{"formula": "LaYTe", "sg": "I4/mmm", "xc": "GGA-PBE", "volumetric mass density [g cm⁻³]": 6.73, "decomposition energy (negative if stable) [meV/atom]": 160, "cohesive energy of the solid [eV atom⁻¹]": 4.51, "DOS at EF [per eV per atom]": 0.90}
{"formula": "LaCuGa6", "sg": "P4/mmm", "xc": "r²SCAN", "formation energy [eV atom⁻¹]": -0.43}
{"formula": "NaLiGa4", "sg": "P6/mmm", "xc": "r²SCAN", "volumetric mass density [g cm⁻³]": 4.48, "cohesive energy of the solid [eV atom⁻¹]": 2.57, "DOS at EF [per eV per atom]": 0.227}
{"formula": "Li2Mg(CN2)2", "sg": "P-3m1", "xc": "HSE", "calculated smallest direct band-gap energy Eg,dir [eV]": 5.37, "volumetric mass density [g cm⁻³]": 2.05, "decomposition energy (negative if stable) [meV/atom]": 24}
{"formula": "Ga3Te4Cl", "sg": "P2_1/m", "xc": "r²SCAN+rVV10, averaged at 300 K", "average effective mass of holes [m_0]": 0.58}
{"formula": "Y4Pt3Si", "sg": "Pmn21", "xc": "r²SCAN", "vF (rms) [10⁵ m/s]": 2.09}
{"formula": "NaMnIO6", "sg": "P312", "xc": "r²SCAN+U", "remark": "the magnetic order is undecided", "maximum local moment m_max [Bohr magnetons]": 2.62, "magnetization [T]": 0.31, "magnetic energy difference ΔE = E_other − EFM (lowest-energy other order) [meV per magnetic atom]": 0.0}
{"formula": "Pd5In4Ga", "sg": "P4/mmm", "case": "wavelength: 800, thickness: 10", "xc": "r²SCAN", "CIE b*": 4, "C*ab": 5, "flat-surface solar absorptance [%]": 30, "visible light transmittance of a film 10 nm thick [%]": 44, "width of the energy window where the principal components of Re ε differ in sign [eV]": 0.00, "difference in reflectivity between polarization directions at a wavelength of 800 nm [points]": 2}
{"formula": "MoAl3B8", "sg": "Cmmm", "xc": "r²SCAN", "net magnetic moment μ [Bohr magnetons per atom]": 0.00}
{"formula": "CaPd2Sn", "sg": "Fm-3m", "case": "wavelength: 633, thickness: 10", "xc": "GGA-PBE", "C*ab": 14, "flat-surface solar absorptance [%]": 38, "visible light transmittance of a film 10 nm thick [%]": 44, "width of the energy window where the principal components of Re ε differ in sign [eV]": 0.00, "difference in reflectivity between polarization directions at a wavelength of 633 nm [points]": 0}
{"formula": "K2SnH6", "sg": "Fm-3m", "xc": "G0W0 with spin-orbit coupling", "calculated E_gap [eV]": 3.50}
{"formula": "Li3MgSi2", "sg": "R3m", "xc": "anisotropic Eliashberg theory in PBEsol", "superconducting transition temperature from anisotropic Eliashberg theory [K]": 0.0}
{"formula": "PtI2 (platinum diiodide)", "sg": "C2/m", "xc": "r²SCAN+D4", "net magnetic moment μ [Bohr magnetons per atom]": 0.00}
{"formula": "SrLaAu4", "sg": "Imm2", "xc": "isotropic Eliashberg theory in PBEsol", "isotropic Migdal–Eliashberg critical temperature [K]": 0.4}
{"formula": "SrCa2I6", "sg": "C2/m", "case": "temperature: 300", "xc": "r²SCAN+rVV10", "max. principal κL (300 K, BTE, r2SCAN) [W/m·K]": 0.65, "isotopically pure average lattice thermal conductivity at 300 K (r2SCAN, BTE) [W/m·K]": 0.54, "τ_4ph⁻¹/τ_tot⁻¹ for heat-carrying modes (r2SCAN-BTE, T = 300 K) [%]": 24, "κ-weighted median phonon MFP (r2SCAN, BTE, 300 K) [nm]": 7.6}
{"formula": "CuGe2P3", "sg": "Cmc21", "xc": "HSE06+D3", "V/N [Å3/atom]": 18.5}